First-principles data

HSE06 (VASP, on relaxed structures, force limit: 0.02, mesh: 3) gives Si hopping along Si⁰-Si³⁺-O at a Si(110)/SiO2 interface, model G (entry 28: Si-Si 2.37 Å, Si-O-Si 144°) at -3.0% strain an E_form vs. the atom in crystalline Si of 3.47 eV.